## bare TiN(100), surface Ti atom (bonded to 5 N, and to C of the adsorbate; 0.1 Å below the adsorbate-free surface's top heavy atom; one of 2 alike) beside intact adsorbed BMe3, coverage 0.86 per nm²
r2SCAN ΔSCF on r2SCAN+rVV10 geometries results
remark: its lab check passed, but had no case like this
titanium 2p3/2 core-electron binding energy shift (ΔCEBE) from the same level in the substrate: 0.06 eV
ΔBE_initial(Ti 2p3/2) vs. substrate peak: 0.16 eV
core-hole screening contribution to the Ti 2p3/2 BE shift relative to the substrate signal: -0.10 eV